First-principles data

r2SCAN on r2SCAN+rVV10 geometries predicts that a surface N atom (bonded to 2 Si, and to Hf of the adsorbate; 1.4 Å below the adsorbate-free surface's top heavy atom) beside the adsorbed product of the step N-HfCl3* + N2H4 → N-HfCl2(NHNH2)* + HCl (earlier: HfCl4 binds at N-H and loses Cl as HCl) on β-Si<sub>3</sub>N<sub>4</sub>(0001) surface with 6.0 NH<sub>2</sub> and 6.0 NH groups per nm² (coverage 0.67 per nm²) (remark: the product may have lower forms) has a Bader atomic charge q(N) in the electronic ground state of -2.14 e and a N Bader charge (core-hole state, incl. hole charge) of -1.63 e.